Computed values

crystal & space group & case & functional & remark & result & measured \\
\hline
trigonal RhBaO6I & P312, No. 149 & - & DFT (r2SCAN) & - & lowest optical phonon at the zone centre (negative if imaginary) 93.18 cm⁻¹; mean electronic relative permittivity 4.323; long-wavelength refractive index (mean over directions) 2.079; birefringence (extraordinary less ordinary index) -0.434 & - \\
trigonal SiAsH & P3m1, No. 156 & - & r2SCAN+D3(BJ) & - & density 3.016 g/cm³; mean distance to the nearest neighbour 1.775 Å; lattice constant a 3.653 Å; lattice constant c 4.955 Å; mean distance from the As site to its 3 nearest neighbours 2.359 Å & - \\
orthorhombic AlGa4P5 & Imm2, No. 44 & - & DFT-PBEsol & - & static permittivity 12.2 & - \\
α-V2O5 & Pmmn & +1.5% biaxial strain in the (100) plane & r2SCAN+rVV10 & - & calculated band gap 2.15 eV & unstrained V2O5 (Pmmn): band gap = 2.2 eV \\
rhombohedral Cd5Mg2STe6 & R3m, No. 160 & +1.2% biaxial strain in the (0001) plane & optB88-vdW & - & calculated band gap 0.40 eV & - \\
Mg2Si2P3As & C2 & - & DFT (r2SCAN) & - & static permittivity 10.3 & - \\
tetragonal Zn4BeSe5 & I-4, No. 82 & - & hybrid DFT (HSE06) & - & calculated band gap 2.89 eV & - \\
orthorhombic Mo4W3Ta & Pmmm, No. 47 & +0.75% biaxial strain in the (100) plane & hybrid DFT (HSE06) & doubtful & energy relative to the unstrained cell 3.178 meV/atom & - \\
trigonal Bi2Ca2Ba & P-3m1, No. 164 & - & PBEsol+D3(BJ) & - & elastic Debye temperature 170.3 K & - \\
Au4Si & I-42m & -1.5% uniaxial strain along [110] & r2SCAN+D3(BJ) & - & volume 17.6 Å³ per atom & - \\
rhombohedral AlGaN2 & R-3m, No. 166 & at 6 GPa & DFT-PBEsol & - & lowest optical phonon at the zone centre (negative if imaginary) 141.7 cm⁻¹; mean lattice thermal conductivity at 300 K 15.52 W/(m K); lattice thermal conductivity across the c axis at 300 K 17.77 W/(m K); lattice thermal conductivity along the c axis at 300 K 11.01 W/(m K); mean lattice thermal conductivity at 300 K with a single isotope of each element 15.63 W/(m K) & - \\
monoclinic Cd2Mg2STe3 & Cm, No. 8 & -3.6% biaxial strain in the (001) plane, other dimensions held & BEEF-vdW & - & calculated smallest direct gap 1.267 eV & - \\
trigonal AgGeBi & P3m1, No. 156 & - & DFT-PBEsol & - & calculated band gap 0.00 eV & - \\
orthorhombic GaSc2Y2N5 & Immm, No. 71 & - & PET-OMat-S (machine-learned potential) & - & volume 12.7 Å³ per atom & - \\
rhombohedral Ag5W & R32, No. 155 & - & HISS & - & lowest optical phonon at the zone centre (negative if imaginary) 47.14 cm⁻¹ & - \\
NaAg2BiBr3Cl3 & P1 & - & PET-OMat-S (machine-learned potential) & - & volume 29.7 Å³ per atom & - \\
triclinic Bi4O7 & P-1, No. 2 & -3% biaxial strain in the (100) plane & DFT (r2SCAN) & - & lowest optical phonon at the zone centre (negative if imaginary) 53.79 cm⁻¹; mean electronic relative permittivity 6.262; long-wavelength refractive index (mean over directions) 2.502 & - \\
LaRuCoB2 & I-4m2 & - & DFT-PBEsol & without LO-TO splitting & top optical phonon 654 cm⁻¹ & - \\
Hf4GeC2P & P-6m2 & - & DFT-PBEsol & - & elastic constant C33 318.6 GPa; elastic constant C44 140.2 GPa; Poisson's ratio (Hill average) 0.229; longitudinal speed of sound in a polycrystal 5.365 km/s; transverse speed of sound in a polycrystal 3.180 km/s; elastic Debye temperature 423.5 K & - \\
rhombohedral NiPtTi2Ge2 & R3m, No. 160 & - & AM05 & doubtful & mean electronic relative permittivity 21.22; long-wavelength refractive index (mean over directions) 4.607 & - \\
ZnAgAsO4 & Cmcm & - & MN12-SX & - & calculated band gap 2.33 eV & - \\
PtN2 & Pa-3 & +2.4% biaxial strain in the (001) plane, other dimensions held & PET-MAD-S 1.6 (machine-learned potential) & - & energy relative to the unstrained cell 23.78 meV/atom; mean in-plane stress, positive in tension 16.06 GPa & - \\
rhombohedral CrZnF6 & R-3, No. 148 & +2.4% uniaxial strain along [0001], other dimensions held & HISS & - & lowest optical phonon at the zone centre (negative if imaginary) 82.25 cm⁻¹ & - \\
trigonal Sn3Cd3S2Se4 & P-3m1, No. 164 & on the lattice of Pb3Sn3S2Se4 & PET-OMAD-S (machine-learned potential) & - & lowest optical phonon at the zone centre (negative if imaginary) -98.85 cm⁻¹ & - \\